Simulation summary

Q: What does optB88-vdW//rev-vdW-DF2 give for the reaction Ru(EtCp)(dmpd)* → Ru(CH3C(CH)CHC(CH2)CH3)(EtCp)* + H* on Ru(10-15) precovered with 11.8 H per nm² (1.69 nm² cell, dmpd: 2,4-dimethylpentadienyl) (remark: the same calculation in rev-vdW-DF2 missed its lab check on clean surfaces' barriers)?
A: The barrier height from the adsorbed reactant to the transition state is 0.38 eV, the ETS − E(gas-phase reactant) is -2.38 eV and the transition-state energy relative to that on the clean surface, both referenced to the gas phase is 1.41 eV.

Q: What does HSE06 give for the (Oᵢ + W_In) complex in bixbyite indium sesquioxide (lowest-energy configuration for each charge state) (remark: not checked against measurements)?
A: The (+3/+1) charge transition level above the VBM at -1.5% hydrostatic volume change is 1.058 eV, the (+3/+1) charge transition level above the VBM at +1.5% hydrostatic volume change is 1.155 eV, the Ev-referenced +3/+1 charge-state transition energy at -2% biaxial strain in the (001) plane, most favourable orientation is 1.038 eV, the Ev-referenced +3/+1 charge-state transition energy at +2% biaxial strain in the (001) plane, most favourable orientation is 1.153 eV, the (+3/+1) charge transition level above the VBM at -1% strain under uniaxial stress along [110], most favorable defect orientation is 1.081 eV and the (+3/+1) charge transition level above the VBM at +1% strain under uniaxial stress along [110], most favorable defect orientation is 1.111 eV.

Q: What does rev-vdW-DF2 with HSE06 band edges give for Ce on Ge's site in diamond-cubic Ge (space group Fd-3m) (with the pure elements as reservoirs) (remark: an unsure finite-size correction; not converged with the cell's size; not checked against measurements)?
A: The defect formation energy with EF halfway between the VBM and CBM is 1.35 eV and the defect charge state q (EF at midgap) is -1 e.

Q: What does HISS give for Tc_Zr in monoclinic zirconium oxide (space group P2₁/c) (overall spin moment 3 μB when the defect charge is 0, 2 μB when it is -1) (remark: such barriers missed their lab check, and real ones can be far lower)?
A: The classical electron capture barrier at charge 0 from the configuration coordinate diagram is 0.23 eV and the Marcus-theory energy barrier to electron capture, initial charge 0 is 0.20 eV.

Q: What does ωB97X-D3(BJ) give for the protolytic cleavage of a ligand from ScBr₃ by (CH₃)₃CNH₂ yielding Sc((CH₃)₃CNH)Br₂ and HBr in the gas phase?
A: The change in entropy from reactants to products at 298 K and 1 bar is -24.7 J/(mol K) and the ZPE contribution to the enthalpy of reaction is -15.0 kJ/mol.

Task: estimate the r2SCAN result for an extra F atom in amorphous Ta75Si25 (in one cell, at the most stable site, with nearby atoms Ta 2.06, Ta 2.18, Ta 2.21, Ta 2.25 Å away) (remark: a most stable site has a host atom moved to another place, and a lower one may have been missed; a learned potential made the glass).
Answer: F vibrational frequency (frozen host, lowest of three modes) 300 1/cm, second-highest of the three vibrational frequencies of F in the frozen host 390 1/cm and ν_max of the three F modes (host fixed) 503 1/cm

Task: estimate the r2SCAN result for a Ga atom (neighbours O at 1.87, 1.93, 1.97 and 2.02 Å; H at 1.67 Å; nearest metal Ga at 2.82 Å; 1.67 Å from the defect) at an O vacancy with two H 3.9 and 4.1 Å away (charge 0; as two H on metals; the missing O was bonded to 3 Ga; the metals nearest to the vacant site are Ga at 2.1 Å, Ga at 2.1 Å, Ga at 2.8 Å, Ga at 2.9 Å and Ga at 2.9 Å) in amorphous ternary oxide containing indium and gallium in a mole ratio of 1 to 5 (remark: not checked against measurements; a learned potential made the glass; includes a lasting rearrangement of the glass; with the core hole its sign may differ).
Answer: initial-state gallium 1s core-electron binding energy minus its mean value in the film without defects -0.15 eV and initial-state chemical shift of the Ga 1s XPS binding energy from the same atom's defect-free value -0.63 eV

Q: What does rev-vdW-DF2 give for the reaction Cu(P(CH3)3)(acac)* → Cu(acac)* + P(CH3)3* on Al-terminated θ-CuAl2(001) precovered with 5.5 CH3 per nm² (1.83 nm² cell, acac: acetylacetonate) (remark: this method missed its lab check on clean surfaces' barriers; the surface itself rearranges; the layer rearranges into a higher form than its reference, and a lower one may exist; it may split as it lands; the saddle has no imaginary mode on a rigid slab; further bonds break past the saddle)?
A: The barrier height from the adsorbed reactant to the transition state is 1.52 eV.

Task: estimate the r2SCAN result for Si_Ga in zincblende gallium monophosphide (charge +1, Td symmetry, local vibrational mode: the only one, 3-fold degenerate).
Answer: change in harmonic wavenumber when the defect's silicon-28 atom is replaced by silicon-30 -8.3 1/cm

Q: What does HSE06 (partly with r²SCAN force constants) + T-matrix and Boltzmann transport give for Nb_Si in 4H-carborundum (4H polytype, quasi-cubic Si site, q = 0, spin moment 1 μB, defect density 1e20 cm⁻³) (remark: the same calculation in r2SCAN missed its lab check; leaves out scattering by the defect's spin or reorientation; rough, as its electronic state depends on the k-points; the force constants are rough)?
A: The average inverse relaxation time for phonon-defect scattering at 2 THz (mass term only) is 0.46 ns⁻¹, the average inverse relaxation time for phonon-defect scattering at 3 THz (mass term only) is 3.1 ns⁻¹, the average inverse relaxation time for phonon-defect scattering at 4 THz (mass term only) is 16 ns⁻¹, the average inverse relaxation time for phonon-defect scattering at 6 THz (mass term only) is 300 ns⁻¹, the average inverse relaxation time for phonon-defect scattering at 8 THz (mass term only) is 94 ns⁻¹ and the average inverse relaxation time for phonon-defect scattering at 12 THz (mass term only) is 60 ns⁻¹.

Q: What does transition-state theory with Eckart tunneling on PBE0-D3(BJ)//ωB97X-D3(BJ) give for the oxidative addition CuCl(g) + HBr(g) → CuHBrCl(g) (remark: the same calculation in ωB97M-V missed its lab check on rates; needs a change of spin, so may be far slower; may be far slower at low pressure; a path in another spin may be far faster)?
A: The log10 of the high-pressure-limit rate constant (cm³ molecule⁻¹ s⁻¹) for the triplet pathway at 100 °C is -39.8, the log10 of the high-pressure-limit rate constant (cm³ molecule⁻¹ s⁻¹) for the triplet pathway at 200 °C is -33.7, the log10 of the high-pressure-limit rate constant (cm³ molecule⁻¹ s⁻¹) for the triplet pathway at 300 °C is -29.7 and the log10 of the high-pressure-limit rate constant (cm³ molecule⁻¹ s⁻¹) for the triplet pathway at 400 °C is -26.8.

Q: What does r²SCAN+rVV10//rev-vdW-DF2 give for the reaction Ni(iPr-amd)2* → Ni(iPr-amd)* + iPr-amd* on Ni/Si-terminated NiSi(010) (axes b < a < c) (iPr-amd: N,N'-diisopropylacetamidinate) (remark: this method puts whole depositions too far uphill; the surface itself rearranges)?
A: The reaction energy relative to isolated adsorbed species, without coadsorbate interactions is -2.99 eV.

Q: What does r2SCAN give for polar orthorhombic (Pca21) ZrO₂ with Sc on 3.12% of the cation sites and H on 1.56% of the anion sites (σ = 0, single SQS configuration, Zr₃₁ScO₆₃H) (remark: not checked against measurements)?
A: The lattice constant a is 5.280 angstrom, the cell length b is 5.070 angstrom and the unit-cell dimension along the c axis is 5.098 angstrom.

Q: What does DD-PBE0 on HSE06 geometries give for the (V_Al + N_O) complex in θ-aluminium oxide (space group C2/m) (charge -1, spin 1/2, on the Al site with 4 O at a mean 1.77 Å and the O site with 3 Al at a mean 1.79 Å, about C1 symmetry, nucleus: Al with 5 O at 1.79 to 2.06 Å, part of the defect, 4.82 Å from the atom with the most spin) (remark: this charge is never the stable one)?
A: The quadrupole coupling constant CQ(²⁷Al) is -13.6 MHz and the site spin magnetisation (Voronoi-cell integration) is 0.000 electrons.

Task: estimate the r2SCAN result for an O atom (bonded to 3 Ga; 3.05 Å from the defect) at an O vacancy with one H 3.4 Å away (charge +1; as H on metal; the missing O was bonded to 1 In and 3 Ga; the metals nearest to the vacant site are Ga at 1.8 Å, Ga at 2.0 Å, Ga at 2.2 Å, In at 2.7 Å and Ga at 3.3 Å) in amorphous ternary oxide containing indium and gallium in a mole ratio of 1 to 2 (remark: not checked against measurements; a learned potential made the glass; without the cell's charged background, about 0.2 eV higher per unit of positive charge; with the core hole its sign may differ).
Answer: initial-state oxygen 1s core-electron binding energy minus its mean value in the film without defects 0.15 eV and initial-state chemical shift of the O 1s XPS binding energy from the same atom's defect-free value 0.11 eV

Task: estimate the HSE06 on r²SCAN geometries result for rutile GeO2 (P42/mnm) with Cl on 2.08% of the O sites (1.5×10²¹ cm⁻³) (periodic array of neutral dopants, at the undoped r2SCAN lattice, no spin-orbit coupling) (remark: this method missed its lab check).
Answer: theoretical bandgap shift upon doping, measured between the host-like band edges -0.151 eV